First-principles data

At the r²SCAN+rVV10 level, the band of the antisymmetric Ta-O stretch of OH bonded to Ta (mixed with the bend of OH bonded to Ta; one mode per cell) at the reacting site before the step Ta-O-H* + HfCl4 → Ta-O-HfCl3* + HCl (earlier: TaCl5 binds at O-H and loses Cl as HCl, then H2O replaces the grafted group's Cl with OH, releasing HCl (four times)) on α-cristobalite SiO2(101) with 4.9 single silanols per nm² (1.6 nm² cell) (remark: not checked against measurements) shows an IR intensity per cell with the field normal to the surface of 60 km/mol. According to DFT-PBEsol, the band of the up-and-down vibration of H bonded to three Ru (one mode per cell) at the reacting site after the step Pt(MeCp)Me3 → C9H15Pt* + H* (Pt(MeCp)Me3 dissociates at a C-H bond of the ring's methyl) on Ru(0001) with no preadsorbed species (1.0 nm² cell) (remark: not checked against measurements; the product may have lower forms) has an IR intensity per cell with the field normal to the surface of 0.1 km/mol.